GGA-PBEsol gives ScGaCO [No. 186] a formation enthalpy of -1.43 eV/atom.
r²SCAN predicts that MgScS$_2$ [No. 166] has a formation enthalpy of -1.84 eV/atom.
PET-OMat-S (machine-learned potential) gives ZrV$_2$N$_3$ [No. 123] a formation enthalpy of -1.20 eV/atom.
GGA-PBEsol predicts that MnCo$_4$Pd [No. 10] has a formation enthalpy of 0.10 eV/atom.